DFT results

Calculations on polar orthorhombic HfO₂ (No. 29) with 1.56% of the anions replaced by C and 1.56% of the O sites vacant to balance charge (uniform switching with interconversion of polar and spacer layers, Hf₃₂CO₆₂ supercell, no external stress) with HSE06 on r2SCAN+rVV10 geometries (remark: not checked against measurements; may be too low, as this method's own top may lie elsewhere; another path to the same state is lower) yield a polarization reversal barrier of 53.0 meV per formula unit.
Calculations on wurtzite AlN with Ca on 8.33% of the cation sites and Zr on 8.33% of the cation sites ((0001) film at -1% biaxial strain, one quasi-random Al40Ca4Zr4N48 cell, uniform polarization reversal through the layered hexagonal structure) with DFT-LDA (remark: not checked against measurements) yield a polarization reversal barrier of 395.8 meV per formula unit, a relative energy of the reversed state (initial state = 0, dopants not redistributed) of 16.1 meV per formula unit and a ferroelectric polarization P_s along c, half of the total reversal 2P_s of 128.4 μC/cm2.
With DFT-LDA, we obtain for polar orthorhombic Hf₀.₅Zr₀.₅O₂ whose cation sites are 3.12% La and 3.12% Gd, with 1.56% of the O sites vacant to compensate (zero pressure, single Hf₁₅Zr₁₅LaGdO₆₃ SQS realization, uniform (no nucleation or domain walls) switching through the tetragonal phase) (remark: not checked against measurements) a polarization reversal barrier of 48.3 meV per formula unit, a relative energy of the reversed state (initial state = 0, dopants not redistributed) of 29.0 meV per formula unit and a ferroelectric polarization P_s along c, half of the total reversal 2P_s of 50.1 μC/cm2.
Calculations on Lu-substituted polar orthorhombic ZrO₂ with Lu on 6.25% of cation sites and 1.56% of the O sites vacant to compensate it (Zr₃₀Lu₂O₆₃ SQS (one configuration), (001) film strained biaxially by 0%, collective polarization reversal, anions crossing the cation planes, Pbcm-mediated) with GGA-PBEsol (remark: not checked against measurements) yield a polarization reversal barrier of 142.4 meV per formula unit, a relative energy of the reversed state (initial state = 0, dopants not redistributed) of 1.9 meV per formula unit and a ferroelectric polarization P_s along c, half of the total reversal 2P_s of 66.2 μC/cm2.
With GGA-PBEsol, we obtain for wurtzite AlN with Ca on 8.33% of the cation sites and Hf on 8.33% of the cation sites ((0001) film at +3% biaxial strain, one quasi-random Al40Ca4Hf4N48 cell, lowest unconstrained path found for polarization reversal in 48 formula units) (remark: not checked against measurements) a polarization reversal barrier of 56.8 meV per formula unit.
Calculations on w-AlN with 6.25% Zr and 2.08% compensating vacancies on the cation sublattice ((0001) layer under equibiaxial strain of -2%, one Al₄₄Zr₃N₄₈ special quasi-random cell, domain-wall-free polarity inversion through the h-BN-like layered structure) with DFT-LDA (remark: not checked against measurements) yield a polarization reversal barrier of 444.7 meV per formula unit, a relative energy of the reversed state (initial state = 0, dopants not redistributed) of 0.2 meV per formula unit and a ferroelectric polarization P_s along c, half of the total reversal 2P_s of 137.4 μC/cm2.
With r2SCAN meta-GGA, we obtain for wurtzite GaN with Be on 4.17% of the cation sites and Ti on 4.17% of the cation sites (stress-free, one quasi-random Ga44Be2Ti2N48 cell, uniform polarization reversal through the layered hexagonal structure) (remark: not checked against measurements) a polarization reversal barrier of 440.3 meV per formula unit, a relative energy of the reversed state (initial state = 0, dopants not redistributed) of -0.7 meV per formula unit and a ferroelectric polarization P_s along c, half of the total reversal 2P_s of 133.8 μC/cm2.
With r2SCAN+rVV10, we obtain for wurtzite AlN with Mg on 8.33% of the cation sites and Si on 8.33% of the cation sites ((0001) film at -2% biaxial strain, one quasi-random Al40Mg4Si4N48 cell, uniform polarization reversal through the layered hexagonal structure) (remark: not checked against measurements) a polarization reversal barrier of 581.4 meV per formula unit, a relative energy of the reversed state (initial state = 0, dopants not redistributed) of 2.1 meV per formula unit and a ferroelectric polarization P_s along c, half of the total reversal 2P_s of 144.9 μC/cm2.
Calculations on w-Al₀.₇₅Sc₀.₂₅N with 6.25% Si and 2.08% compensating vacancies on the cation sublattice ((0001) film, biaxial strain ε = -1%, one Al₃₂Sc₁₂Si₃N₄₈ quasirandom cell, lowest-lying unconstrained +P to −P path found, 48 f.u.) with DFT-LDA (remark: not checked against measurements) yield a polarization reversal barrier of 74.3 meV per formula unit.
Calculations on Zn-substituted polar orthorhombic Hf₀.₅Zr₀.₅O₂ with Zn on 3.12% of cation sites and 1.56% of the O sites vacant to compensate it ((001) film, biaxial strain ε = -2%, one Zr₁₆Hf₁₅ZnO₆₃ quasirandom cell, lowest-lying unconstrained +P to −P path found, 32 f.u.) with r2SCAN meta-GGA (remark: not checked against measurements; the path passes a structure below both polar states) yield a polarization reversal barrier of 29.2 meV per formula unit.
Calculations on Pca2₁ HfO₂ with 3.12% Y on cation sites and 1.56% H on anion sites (0 GPa, one Hf₃₁YO₆₃H quasirandom supercell, lowest of the unconstrained ferroelectric switching paths found, 32 formula units) with HSE06 on r2SCAN+rVV10 geometries (remark: not checked against measurements) yield a polarization reversal barrier of 71.4 meV per formula unit.
With HSE06 on r2SCAN+rVV10 geometries, we obtain for wurtzite-type BeO with zinc substituted on 4.17% of the cation sites (0 GPa, one Be₄₆Zn₂O₄₈ quasirandom supercell, lowest of the unconstrained ferroelectric switching paths found, 48 formula units) (remark: not checked against measurements) a polarization reversal barrier of 51.3 meV per formula unit.
Calculations on wurtzite GaN with 8.33% Li and 8.33% Ta on the cation sublattice (zero external stress, single Ga₄₀Li₄Ta₄N₄₈ SQS cell, concerted ferroelectric switching via layered hexagonal geometry) with GGA-PBEsol (remark: not checked against measurements) yield a polarization reversal barrier of 254.3 meV per formula unit, a relative energy of the reversed state (initial state = 0, dopants not redistributed) of -5.4 meV per formula unit and a ferroelectric polarization P_s along c, half of the total reversal 2P_s of 122.2 μC/cm2.
With GGA-PBEsol, we obtain for wurtzite AlN with Mg on 25% of the cation sites and Hf on 25% of the cation sites, with the dopants filling adjacent basal planes in turn (stress-free, Al24Mg12Hf12N48 cell, lowest unconstrained path found for polarization reversal in 48 formula units) (remark: not checked against measurements; its saddle is one of uniform reversal) a polarization reversal barrier of 35.8 meV per formula unit.
Calculations on wurtzite-type BeO with magnesium substituted on 8.33% of the cation sites (0 GPa, one Be₄₄Mg₄O₄₈ quasirandom supercell, lowest of the unconstrained ferroelectric switching paths found, 48 formula units) with GGA-PBEsol (remark: not checked against measurements) yield a polarization reversal barrier of 44.8 meV per formula unit.
Calculations on wurtzite Al0.75Sc0.25N with Ti on 8.33% of the cation sites and C on 8.33% of the anion sites (stress-free, one quasi-random Al32Sc12Ti4C4N44 cell, lowest unconstrained path found for polarization reversal in 48 formula units) with r2SCAN meta-GGA (remark: not checked against measurements) yield a polarization reversal barrier of 64.9 meV per formula unit.
Calculations on Pca2_1 HfO₂:Sr with 3.12% Sr on the cation sublattice and 1.56% compensating plus 1.56% uncompensated V_O on the O sublattice (0 GPa, one Hf₃₁SrO₆₂ quasirandom supercell, lowest of the unconstrained ferroelectric switching paths found, 32 formula units) with DFT-LDA (remark: not checked against measurements; may be too high; a path that begins at a vacancy wasn't tried) yield a polarization reversal barrier of 53.1 meV per formula unit.
With GGA-PBEsol, we obtain for Pca2₁ Hf₀.₅Zr₀.₅O₂ with 3.12% La on cation sites and 1.56% H on anion sites (0 GPa, one Zr₁₆Hf₁₅LaO₆₃H quasirandom supercell, lowest of the unconstrained ferroelectric switching paths found, 32 formula units) (remark: not checked against measurements) a polarization reversal barrier of 56.6 meV per formula unit.
Calculations on polar orthorhombic (Pca21) HfO₂ with Ce on 12.5% of the cation sites ((001) film, biaxial strain ε = -2%, one Hf₂₈Ce₄O₆₄ quasirandom cell, lowest-lying unconstrained +P to −P path found, 32 f.u.) with r2SCAN meta-GGA (remark: not checked against measurements) yield a polarization reversal barrier of 43.0 meV per formula unit.
With r2SCAN+rVV10, we obtain for polar orthorhombic (Pca21) ZrO2 with N on 1.56% of the anion sites and Cl on 1.56% of the anion sites (stress-free, Zr32O62NCl cell, uniform polarization reversal through the tetragonal structure) (remark: not checked against measurements) a polarization reversal barrier of 48.4 meV per formula unit, a relative energy of the reversed state (initial state = 0, dopants not redistributed) of 3.6 meV per formula unit and a ferroelectric polarization P_s along c, half of the total reversal 2P_s of 52.4 μC/cm2.
With r2SCAN+rVV10, we obtain for polar orthorhombic (Pca21) Hf0.5Zr0.5O2 with Ba on 6.25% of the cation sites and Nb on 12.5% of the cation sites (stress-free, one quasi-random Hf13Zr13Nb4Ba2O64 cell, uniform polarization reversal through the tetragonal structure) (remark: not checked against measurements) a polarization reversal barrier of 39.2 meV per formula unit, a relative energy of the reversed state (initial state = 0, dopants not redistributed) of -21.9 meV per formula unit and a ferroelectric polarization P_s along c, half of the total reversal 2P_s of 53.3 μC/cm2.
Calculations on Hf₀.₅Zr₀.₅O₂ in the polar orthorhombic Pca2_1 phase (biaxially strained (0%) (011) film, single Hf₁₆Zr₁₆O₆₄ SQS, coherent polarization reversal by exchange of the polar and nonpolar spacer layers) with r2SCAN meta-GGA (remark: not checked against measurements) yield a polarization reversal barrier of 62.3 meV per formula unit and a ferroelectric polarization P_s along c, half of the total reversal 2P_s of 51.9 μC/cm2.
Calculations on polar orthorhombic (Pca21) HfO2 with Sr on 3.12% of the cation sites and Nb on 6.25% of the cation sites (stress-free, one quasi-random Hf29Nb2SrO64 cell, uniform polarization reversal with the polar and spacer layers swapping roles) with GGA-PBEsol (remark: not checked against measurements; another path to the same state is lower) yield a polarization reversal barrier of 75.9 meV per formula unit.
Calculations on Sc-substituted polar orthorhombic HfO₂ with Sc on 6.25% of cation sites and 1.56% of the O sites vacant to compensate it ((001) film, biaxial strain ε = 0%, one Hf₃₀Sc₂O₆₃ quasirandom cell, lowest-lying unconstrained +P to −P path found, 32 f.u.) with r2SCAN+rVV10 (remark: not checked against measurements; the path passes a structure below both polar states) yield a polarization reversal barrier of 33.2 meV per formula unit.
Calculations on Mg-substituted polar orthorhombic Hf₀.₅Zr₀.₅O₂ with Mg on 6.25% of cation sites and 3.12% of the O sites vacant to compensate it ((001) film, biaxial strain ε = +2%, one Hf₁₅Zr₁₅Mg₂O₆₂ quasirandom cell, lowest-lying unconstrained +P to −P path found, 32 f.u.) with r2SCAN meta-GGA (remark: not checked against measurements) yield a polarization reversal barrier of 17.8 meV per formula unit.
Calculations on polar orthorhombic (Pca21) ZrO₂ with Sr on 3.12% of the cation sites and Mo on 3.12% of the cation sites (zero pressure, single Zr₃₀SrMoO₆₄ SQS realization, uniform (no nucleation or domain walls) switching through the tetragonal phase) with r2SCAN+rVV10 (remark: not checked against measurements) yield a polarization reversal barrier of 25.5 meV per formula unit, a relative energy of the reversed state (initial state = 0, dopants not redistributed) of -7.7 meV per formula unit and a ferroelectric polarization P_s along c, half of the total reversal 2P_s of 52.0 μC/cm2.
Calculations on polar orthorhombic (Pca21) HfO₂ with Al on 6.25% of the cation sites and V on 6.25% of the cation sites (unstressed, one Hf₂₈Al₂V₂O₆₄ SQS, uniform polarization inversion, SA-type oxygen displacement across the cation planes, Pbcm structure on the path) with r2SCAN+rVV10 (remark: not checked against measurements) yield a polarization reversal barrier of 136.1 meV per formula unit, a relative energy of the reversed state (initial state = 0, dopants not redistributed) of -8.5 meV per formula unit and a ferroelectric polarization P_s along c, half of the total reversal 2P_s of 90.2 μC/cm2.
Calculations on polar orthorhombic (Pca21) ZrO₂ with Sn on 6.25% of the cation sites ((001) layer under equibiaxial strain of +2%, one Zr₃₀Sn₂O₆₄ special quasi-random cell, domain-wall-free polarization reversal through the tetragonal phase) with HSE06 on r2SCAN+rVV10 geometries (remark: not checked against measurements; the band's highest image may be no saddle; the tetragonal structure is no minimum here, so the path may pass by others) yield a polarization reversal barrier of 38.4 meV per formula unit.
Calculations on wurtzite AlN with 16.7% Zn and 16.7% Si on the cation sublattice ((0001) film, biaxial strain ε = +1%, one Al₃₂Zn₈Si₈N₄₈ quasirandom cell, lowest-lying unconstrained +P to −P path found, 48 f.u.) with r2SCAN+rVV10 (remark: not checked against measurements) yield a polarization reversal barrier of 91.0 meV per formula unit.
Calculations on polar orthorhombic (Pca21) Hf₀.₅Zr₀.₅O₂ with Mg on 6.25% of the cation sites and Ta on 12.5% of the cation sites (0 GPa, one Hf₁₃Zr₁₃Ta₄Mg₂O₆₄ quasirandom supercell, lowest of the unconstrained ferroelectric switching paths found, 32 formula units) with r2SCAN meta-GGA (remark: not checked against measurements) yield a polarization reversal barrier of 40.4 meV per formula unit.
Calculations on wurtzite AlN with 4.17% Li and 8.33% Hf on the cation sublattice (zero external stress, single Al₄₂Hf₄Li₂N₄₈ SQS cell, concerted ferroelectric switching via layered hexagonal geometry) with r2SCAN+rVV10 (remark: not checked against measurements) yield a polarization reversal barrier of 160.3 meV per formula unit, a relative energy of the reversed state (initial state = 0, dopants not redistributed) of 0.2 meV per formula unit and a ferroelectric polarization P_s along c, half of the total reversal 2P_s of 128.1 μC/cm2.
With HSE06 on r2SCAN+rVV10 geometries, we obtain for Pca2₁ Hf₀.₅Zr₀.₅O₂ with 6.25% Sc on cation sites and 3.12% Cl on anion sites (no applied stress, Hf₁₅Zr₁₅Sc₂O₆₂Cl₂ quasirandom supercell (one configuration), homogeneous reversal via polar-spacer layer interchange) (remark: not checked against measurements; may be too low, as this method's own top may lie elsewhere) a polarization reversal barrier of 42.0 meV per formula unit.